DFT results

hcp Co (#194), point defect Ta_Co, 1 in every 36 substituted; PBEsol; unit-cell parameter a 2.470 angstrom; c 3.988 angstrom; doped-site bond distance d_avg, averaged over the 12 nearest neighbours 2.519 angstrom; atomic volume change ΔΩ/Ω0 1.486 %